Simulation summary

r²SCAN gives Mg2Zr6Pt in P-62m a D$_{calc}$ of 6.64 g/cm³, an energy relative to competing phases of 88 meV atom⁻¹, a cohesive energy per atom of 5.01 eV/atom and a DOS(E$_{F}$) of 1.21 per eV per atom.
r²SCAN gives CaBeC in Pnma a magnetic moment per atom of 0.00 μB per atom.
r²SCAN predicts that Zr2Mn4P3 in P-62m has a magnetic moment per atom of 0.00 μB per atom.
r²SCAN+D4 gives orthorhombic AgTaSe$_{3}$ in Cmcm, orthorhombic an E$_{f}$ of -0.62 eV/atom.
PBE predicts that monoclinic Rb$_{2}$WSe$_{4}$ in C2/m, monoclinic has a D$_{calc}$ of 3.86 g/cm³, an energy relative to competing phases of 26 meV atom⁻¹ and a cohesive energy per atom of 3.74 eV/atom.
r²SCAN predicts that NaSr2OsO6 in P21/c has an E$_{f}$ of -2.19 eV/atom.
r²SCANh predicts that Li3CuS4 in I-42m has an E$_{f}$ of -0.74 eV/atom.
HSE06 predicts that tetragonal Li$_{2}$SrAs$_{2}$ in P4/mmm, tetragonal has a computed band gap of 0.00 eV.